Q: What does rev-vdW-DF2 give for InSiTe₃ (R-3, no. 148)?
A: The atomic volume is 31.2 Å3/atom.

Q: What does r²SCAN give for LiPt₂Ga intermetallic (I4/mmm, no. 139)?
A: The atomic volume is 13.6 Å3/atom.

Q: What does r²SCAN give for strontium perrhenate (SrRe₂O₈) (P4/nnc, no. 126)?
A: The atomic volume is 20.0 Å3/atom.

Q: What does GGA-PBEsol give for tungsten aluminum boride MAB phase?
A: The atomic volume is 11.5 Å3/atom.